Within a fit to the RPA's screening (on r2SCAN's bands), SnZnN$_2$ [P$\bar{4}$m2] is found to have a screening wavenumber of 1.35 Å⁻¹.

Within a fit to the RPA's screening (on r2SCAN's bands), InAlN2 [I-42d] is found to have a screening wavenumber of 1.37 Å⁻¹.

Within a fit to the RPA's screening (on r2SCAN's bands), Li2Ca6Mg3ZrS12 [C2] is found to have a screening wavenumber of 1.24 Å⁻¹.

Within a fit to the RPA's screening (on r2SCAN's bands), HfBaSe$_3$ [Pnma] is found to have a screening wavenumber of 1.20 Å⁻¹.

Hg$_4$MgSeS$_4$ [I$\bar{4}$] was studied in a fit to the RPA's screening (on r2SCAN's bands), where its screening wavenumber equals 1.19 Å⁻¹.

Within a fit to the RPA's screening (on r2SCAN's bands), Ir$_2$RuTi$_2$Ge$_2$ [R3m] is found to have a screening wavenumber of 1.49 Å⁻¹.

Within a fit to the RPA's screening (on r2SCAN's bands), SrPbSeS [P4/mmm] is found to have a screening wavenumber of 1.18 Å⁻¹.

Tl3CaHgTa3O14 [R-3m] was studied in a fit to the RPA's screening (on r2SCAN's bands), where its screening wavenumber equals 1.36 Å⁻¹.